Computed values

r2SCAN gives GaGeO(BO3) (Pnma) a formation energy of -2.00 eV per atom.
r2SCAN+rVV10 gives AcBiBr6 (P-6) a formation energy of -1.56 eV per atom.
r2SCAN with independent particles and HSE06's gap predicts that Cd6Ga7Nb3O24 (R-3c) has an absorption coefficient at 589 nm of 0.00 per μm.
r2SCAN gives CaPt (Pm-3m) a share of sunlight that a flat surface absorbs of 31 %, a plasmonic quality −ε1/ε2 at 633 nm of 1.27, a reflectance at 633 nm of 76 % and a transmittance of daylight through a film 10 nm thick of 35 %.
r2SCAN+rVV10 gives Ba2SnTeO6 (Fm-3m) a volume of 14.9 Å³ per atom.
HSE06+D3 predicts that Sr3CaH4Br4 (P4mm) has a calculated band gap of 4.69 eV.
Experimentally, BN (hexagonal B12) has a density of 2.25 g/cm³ (X-ray density). Experimentally, BN (phase not stated) has a cohesive energy of 1286.9 kJ/mol, or 6.669 eV per atom (atomization enthalpy at 298 K). r2SCAN predicts that BN (Fm-3m) has a density of 3.87 g/cm³, an energy above competing phases of 1936 meV/atom and a cohesive energy of 4.93 eV/atom.
r2SCAN predicts that Tc2BeSi2 (I4/mmm) has a net magnetic moment of 0.00 μB per atom.
r2SCAN+rVV10 predicts that KIn2S3 (P-3m1) has a net magnetic moment of 0.00 μB per atom.
r2SCAN gives Nb2V3Ga (Amm2) a density of 7.43 g/cm³, a cohesive energy of 5.14 eV/atom and a states at Fermi level of 0.623 per eV per atom.
r2SCAN predicts that YbPdZn (P-62m) has a net magnetic moment of 0.00 μB per atom.
r2SCAN predicts that PoTe (Fm-3m) has a formation energy of 0.04 eV per atom.
In experiments on WP (Pnma), the density is 12.4 g/cm³. r2SCAN gives MnP-type WP (Pnma) a density of 12.27 g/cm³, an energy above competing phases of 34 meV/atom, a cohesive energy of 6.07 eV/atom and a states at Fermi level of 0.37 per eV per atom.
a relaxation time of 10 fs in r2SCAN with spin-orbit coupling predicts that zinc-blende HgO (temperature: 300, doping: 20) has a peak power factor with electrons at 300 K for 10 fs of 11.7 μW/(cm K²) and a peak power factor with holes at 300 K for 10 fs of 19.1 μW/(cm K²).
GW (G0W0 from r2SCAN) gives HgV2O6 (P-1) a calculated band gap of 3.99 eV.
r2SCAN+rVV10 predicts that CuPt-ordered In0.5Ga0.5As has a mean electron effective mass of 0.03 electron masses.